Within GAM, a neutral Co-on-Cl antisite (site 1 of 2) in Sc7CoCl12 [R-3] (40-atom cell) is found to have a computed energy gap between occupied and unoccupied states of 0.098 eV.